At the PBEsol on HSE06 geometries level, iron at the gallium position neighboring a native nitrogen interstitial in GaN (charge 0, spin 2, about Cs symmetry, nucleus: Ga with 4 N at 1.93 to 1.96 Å, 3.18 Å from the atom with the most spin, mean of 2 alike) (remark: the isotropic part lacks core polarization) shows a Fermi contact term for ⁶⁹Ga of 9.04 MHz and a ⁶⁹Ga anisotropic hyperfine parameter b (A∥ = a + 2b) of 1.14 MHz.

According to HSE06, calcium at the gallium position neighboring titanium at the gallium position in beta-Ga<sub>2</sub>O<sub>3</sub> (charge +1, spin 1/2, on the Ga site with 6 O at a mean 2.00 Å and the Ga site with 6 O at a mean 2.00 Å, about C1 symmetry, nucleus: Ga with 6 O at 1.94 to 2.08 Å, 4.39 Å from the atom with the most spin) (remark: the isotropic part lacks core polarization) has a Fermi contact term for ⁶⁹Ga of -9.10 MHz and a ⁶⁹Ga anisotropic hyperfine parameter b (A∥ = a + 2b) of 0.75 MHz.